First-principles data

K2CaTa2O7 (I4/mmm); MACE-MPA-0 (machine-learned potential); K0: 100 GPa
Al2Ga3N4P (Imm2); PBEsol; K0: 157 GPa